First-principles data

We ran DFT (r2SCAN) on strontium-doped HfO$_2$, monoclinic P21/c polymorph, 6.25% cation-site substitution, 3.12% of O sites vacant as compensation (in-plane lattice fixed to the polar phase's (001) plane at -2% biaxial strain, most stable orientation of this phase, one Hf$_{30}$Sr$_2$O$_{62}$ special quasirandom structure) (remark: not checked against measurements) and found that its ε$_r$^S (static, mean) is 17.5, its static relative permittivity perpendicular to the film plane, strain held fixed, long axis along the normal and twofold axis lying in the plane is 15.5, its mean high-frequency relative permittivity is 4.48, its ε$_{min}$^S (static, smallest principal value) is 15.0, its intermediate principal component of the static permittivity tensor (clamped) is 18.0 and its highest principal component of the static clamped-strain permittivity is 19.6.
When P42/nmc tetragonal HfO$_2$ containing 12.5% cerium on the metal sites (fully relaxed, single Hf$_{28}$Ce$_4$O$_{64}$ SQS) is calculated with hybrid DFT (HSE06) (remark: the same calculation in r2SCAN+rVV10 missed its lab check; the tetragonal cell is distorted, and is tetragonal only on average), the ε$_r$^S (static, mean) is 26.9, the ε$_{min}$^S (static, smallest principal value) is 23.5, the intermediate principal component of the static permittivity tensor (clamped) is 27.4 and the highest principal component of the static clamped-strain permittivity is 29.7.
We ran DFT-LDA on polar orthorhombic (Pca21) Hf0.5Zr0.5O2 with Ga on 12.5% of the cation sites and compensating vacancies on 3.12% of the O sites (stress-free, one quasi-random Hf14Zr14Ga4O62 cell) and found that its ε$_r$^S (static, mean) is 25.2, its long-axis (a) static dielectric constant, strain-clamped is 20.2, its ε$_b$ at fixed strain (static) is 25.1 and its static k value along the polar c axis at fixed strain is 30.3.
We ran DFT (r2SCAN) on the tetragonal P42/nmc phase of ZrO$_2$ in which lanthanum replaces 12.5% of the cations, filling consecutive cation planes normal to the polar phase's b axis one at a time, and 3.12% of the oxygen atoms are removed for charge balance (unstrained Zr$_{28}$La$_4$O$_{62}$ supercell) (remark: the same calculation in r2SCAN+rVV10 missed its lab check; the tetragonal cell is distorted, and is tetragonal only on average) and found that its ε$_r$^S (static, mean) is 29.2, its ε$_{min}$^S (static, smallest principal value) is 24.6, its intermediate principal component of the static permittivity tensor (clamped) is 30.2 and its highest principal component of the static clamped-strain permittivity is 32.9.
When t-Hf$_{0.5}$Zr$_{0.5}$O$_2$:Be (P42/nmc) with 9.38% Be on the cation sublattice and 4.69% charge-compensating V_O on the O sublattice (fully relaxed, single Zr$_{15}$Hf$_{14}$Be$_3$O$_{61}$ SQS) is calculated with DFT (r2SCAN) (remark: the same calculation in r2SCAN+rVV10 missed its lab check; the tetragonal cell is distorted, and is tetragonal only on average), the ε$_r$^S (static, mean) is 32.9, the ε$_{min}$^S (static, smallest principal value) is 23.7, the intermediate principal component of the static permittivity tensor (clamped) is 32.6 and the highest principal component of the static clamped-strain permittivity is 42.3.
We ran DFT-LDA on monoclinic (P21/c) HfO2 with Y on 6.25% of the cation sites and Nb on 6.25% of the cation sites (clamped to the polar phase's (001) plane at +2% biaxial strain, in its own lowest orientation, one quasi-random Hf28Y2Nb2O64 cell) (remark: not checked against measurements) and found that its ε$_r$^S (static, mean) is 18.2, its clamped out-of-plane static permittivity, with the long and twofold axes both in the film plane is 21.0, its mean high-frequency relative permittivity is 5.05, its ε$_{min}$^S (static, smallest principal value) is 15.1, its intermediate principal component of the static permittivity tensor (clamped) is 18.5 and its highest principal component of the static clamped-strain permittivity is 21.1.
When polar orthorhombic (Pca21) HfO$_2$ with Nd on 12.5% of the cation sites and compensating vacancies on 3.12% of the O sites (fully relaxed, single Hf$_{28}$Nd$_4$O$_{62}$ SQS) is calculated with DFT (r2SCAN) (remark: the polar phase is strongly distorted), the ε$_r$^S (static, mean) is 25.0, the long-axis (a) static dielectric constant, strain-clamped is 20.9, the ε$_b$ at fixed strain (static) is 26.6 and the static k value along the polar c axis at fixed strain is 27.5.
When t-HfO$_2$:Lu (P42/nmc) with 18.8% Lu on the cation sublattice and 4.69% charge-compensating V_O on the O sublattice (fully relaxed, single Hf$_{26}$Lu$_6$O$_{61}$ SQS) is calculated with hybrid DFT (HSE06) (remark: the same calculation in r2SCAN+rVV10 missed its lab check; the tetragonal cell is distorted, and is tetragonal only on average; nearer to cubic than to tetragonal), the ε$_r$^S (static, mean) is 26.8, the ε$_{min}$^S (static, smallest principal value) is 23.6, the intermediate principal component of the static permittivity tensor (clamped) is 28.0 and the highest principal component of the static clamped-strain permittivity is 28.8.
We ran DFT-LDA on polar orthorhombic Hf$_{0.5}$Zr$_{0.5}$O$_2$ with Ti substituting for 6.25% of the cations ((001) film, equibiaxial strain +3%, one SQS realization, cell contents Hf$_{15}$Zr$_{15}$Ti$_2$O$_{64}$) (remark: not checked against measurements) and found that its ε$_r$^S (static, mean) is 28.5, its static dielectric constant perpendicular to the film plane at constant strain is 28.4, its mean high-frequency relative permittivity is 5.44, its long-axis (a) static dielectric constant, strain-clamped is 23.1, its ε$_b$ at fixed strain (static) is 33.9 and its static k value along the polar c axis at fixed strain is 28.4.
When t-Hf$_{0.75}$Zr$_{0.25}$O$_2$:La (P42/nmc) with 12.5% La on the cation sublattice and 3.12% charge-compensating V_O on the O sublattice (fully relaxed, single Hf$_{21}$Zr$_7$La$_4$O$_{62}$ SQS) is calculated with DFT-LDA (remark: the same calculation in r2SCAN+rVV10 missed its lab check; the tetragonal cell is distorted, and is tetragonal only on average; nearer to cubic than to tetragonal), the ε$_r$^S (static, mean) is 30.5, the ε$_{min}$^S (static, smallest principal value) is 27.1, the intermediate principal component of the static permittivity tensor (clamped) is 29.0 and the highest principal component of the static clamped-strain permittivity is 35.6.
When ferroelectric HfO$_2$ (space group Pca2_1) with aluminum on 12.5% of the cation sites filling contiguous a-normal cation layers in succession and compensated by vacancies on 3.12% of the oxygen sites (unstrained Hf$_{28}$Al$_4$O$_{62}$ supercell) is calculated with hybrid DFT (HSE06) (remark: the polar phase is strongly distorted), the ε$_r$^S (static, mean) is 24.0, the long-axis (a) static dielectric constant, strain-clamped is 17.4, the ε$_b$ at fixed strain (static) is 26.1 and the static k value along the polar c axis at fixed strain is 28.4.
When polar orthorhombic (Pca21) ZrO$_2$ with Y on 12.5% of the cation sites and compensating vacancies on 3.12% of the O sites ((111) film, equibiaxial strain 0%, one SQS realization, cell contents Zr$_{28}$Y$_4$O$_{62}$) is calculated with DFT (r2SCAN) (remark: not checked against measurements; a more distorted form of the stress-free polar phase is lower), the ε$_r$^S (static, mean) is 26.2, the static dielectric constant perpendicular to the film plane at constant strain is 25.3, the mean high-frequency relative permittivity is 4.83, the long-axis (a) static dielectric constant, strain-clamped is 21.2, the ε$_b$ at fixed strain (static) is 26.3 and the static k value along the polar c axis at fixed strain is 31.2.
When t-ZrO$_2$:Zn (P42/nmc) with 3.12% Zn on the cation sublattice and 1.56% charge-compensating V_O on the O sublattice (in-plane lattice fixed to the polar phase's (111) plane at 0% biaxial strain, most stable orientation of this phase, one Zr$_{31}$ZnO$_{63}$ special quasirandom structure) is calculated with DFT (r2SCAN) (remark: the same calculation in r2SCAN+rVV10 missed its lab check), the ε$_r$^S (static, mean) is 52.8, the static ε$_{zz}$ at fixed strain, z along the film normal and the fourfold axis at about 55° to z is 51.3, the ε$_{min}$^S (static, smallest principal value) is 18.9, the intermediate principal component of the static permittivity tensor (clamped) is 68.6 and the highest principal component of the static clamped-strain permittivity is 71.0.
When t-Hf$_{0.5}$Zr$_{0.5}$O$_2$:Ca (P42/nmc) with 3.12% Ca on the cation sublattice and 1.56% charge-compensating V_O on the O sublattice (in-plane lattice fixed to the polar phase's (111) plane at 0% biaxial strain, most stable orientation of this phase, one Zr$_{16}$Hf$_{15}$CaO$_{63}$ special quasirandom structure) is calculated with DFT-LDA (remark: the same calculation in r2SCAN+rVV10 missed its lab check; functionals disagree widely), the ε$_r$^S (static, mean) is 44.1, the static ε$_{zz}$ at fixed strain, z along the film normal and the fourfold axis at about 55° to z is 46.5, the ε$_{min}$^S (static, smallest principal value) is 20.7, the intermediate principal component of the static permittivity tensor (clamped) is 50.5 and the highest principal component of the static clamped-strain permittivity is 61.0.
When ZrO$_2$ (monoclinic, P21/c) (polar-phase (111) in-plane lattice, ε$_∥$ = -1%, this phase in its lowest-energy epitaxial orientation) is calculated with DFT (r2SCAN) (remark: not checked against measurements; the monoclinic phase is strongly distorted), the ε$_r$^S (static, mean) is 24.0, the strain-clamped static permittivity along the film normal, long axis at ~55° and twofold axis at ~55° to the normal, normal within its acute angle is 22.1, the mean high-frequency relative permittivity is 4.85, the ε$_{min}$^S (static, smallest principal value) is 16.9, the intermediate principal component of the static permittivity tensor (clamped) is 23.6 and the highest principal component of the static clamped-strain permittivity is 31.5.
We ran DFT (r2SCAN) on Ce-doped monoclinic HfO$_2$ (P21/c) with 12.5% of cation sites substituted (in-plane lattice fixed to the polar phase's (001) plane at 0% biaxial strain, most stable orientation of this phase, one Hf$_{28}$Ce$_4$O$_{64}$ special quasirandom structure) (remark: not checked against measurements) and found that its ε$_r$^S (static, mean) is 19.6, its static relative permittivity perpendicular to the film plane, strain held fixed, long axis along the normal and twofold axis lying in the plane is 16.9, its mean high-frequency relative permittivity is 4.83, its ε$_{min}$^S (static, smallest principal value) is 16.6, its intermediate principal component of the static permittivity tensor (clamped) is 20.8 and its highest principal component of the static clamped-strain permittivity is 21.4.